| crystal | symmetry | system | functional | remark | result |
|---|---|---|---|---|---|
| CaInSeS | R3m, No. 160 | - | SevenNet-0 (machine-learned potential) | - | formation energy per atom -1.19 eV/atom |
| TiMnIrSn | F-43m, No. 216 | - | r2SCAN | - | average volume per atom 14.9 Å³/atom |
| C8H6Te2 | P21/c | - | r²SCAN+D4 | - | average volume per atom 13.6 Å³/atom |
| W3MoCu2Co10 | P4/mmm, No. 123 | - | r2SCAN | - | net magnetic moment μ 0.30 μ_B/atom |
| RbLi3S2 | C2/m | +2.25% biaxial strain in the (100) plane | HSE06 | - | a 15.91 Å; length of lattice vector b 4.239 Å; lattice parameter c 8.444 Å; density ρ 2.216 g/cm³; average distance from each atom to its closest neighbor 2.524 Å; distance from lithium to the closest atom in its first coordination shell 2.301 Å |
| Sc2InAuSe4 | P2/m, No. 10 | - | LDA | - | electronic density of states near the Fermi level (within about 0.2 eV) 0.147 states/eV per atom |
| VW3S4Te4 | P3m1, No. 156 | - | rMS-RPBEl | doubtful | max. atomic spin moment m_s 0.995 μB |
| GdCuO3 | R-3c | - | r²SCAN+SOC | doubtful | max. atomic spin moment m_s 6.739 μB; largest orbital moment magnitude on any atom 0.049 μB |
| stannite Cu2CdSiTe4 | I-42m | - | PBEsol | - | directional harmonic mean hole mass ⟨1/m_h*⟩⁻¹ 0.126 mₑ; isotropic shear modulus μ (Hill approximation) 22.94 GPa; VRH Young's modulus 60.54 GPa; second-order elastic constant C11 76.21 GPa; second-order elastic constant C12 46.74 GPa |
| Ru3Ni2 | R-3m | on the lattice of Co3Ni2 | PBEsol | - | net magnetic moment μ 0.05 μ_B/atom |
| ScPdCu3Ni | R3m, No. 160 | +1.5% biaxial strain in the (0001) plane, other dimensions held | MS0 | - | electronic density of states near the Fermi level (within about 0.2 eV) 0.430 states/eV per atom |
| C6H18Cr2N12 | R-3, No. 148 | +0.8% uniaxial strain along [1-100] | HSE06 | - | net magnetic moment μ 0.16 μ_B/atom |